Computed values

With PBEsol ΔSCF on r2SCAN+rVV10 geometries, we obtain for an N atom (bonded to 2 C and Zr, and to Rh of the surface; one of 3 alike) of intact adsorbed Zr(NMe2)4 on uncovered (111) face of rhodium (1.01 nm⁻² coverage) (remark: not checked against measurements) a N 1s BE shift (adsorbate-free surface WF added, ref. N bonded to 2 C and Zr in TDMAZ gas) of 0.90 eV.

Calculations on a Si dangling bond (backed by three Si) near the interface of SiO2 on Si0.75Ge0.25(001) strained to Si (0.8 Å into the Si0.75Ge0.25 from interface 2, total charge -1, reaction: Si-H + H in a bond of the channel → bare Si + H2) with HSE06 (remark: one path at one site in one model; the bonds that change differ from those named; the reactants have a lower arrangement; the products have a lower arrangement; this method missed its lab check) yield an energy change of the reaction (products minus reactants) of 0.38 eV.